Simulation summary

crystal & case & theory & remark & mean θ_tilt (tail axis to surface normal) [deg] \\
\hline
bare CoSi2(111), ending in a Si-Co-Si trilayer & ordered monolayer of the carboxylic acid C9H18O2 (R-COOH → RCOO* + ½ H2, R = octyl), 4.1 molecules per nm², 2 per cell & rev-vdW-DF2 & this kind of calculation missed its lab check; such tilts were far too large & 41 \\